Calculated properties

orthorhombic Ca2SnO4 in Pbam, orthorhombic, Ca_i center | r2SCAN | voltage for one added Ca atom: -0.59 V | volume that one added Ca atom takes up: 23.1 Å³ | change of the cell's net moment with one Ca atom added: 0.00 μB
ScAl3N4 in Cm, interstitial Ca | r2SCAN | voltage for one added Ca atom: -2.80 V | volume that one added Ca atom takes up: 27.1 Å³ | change of the cell's net moment with one Ca atom added: 2 μB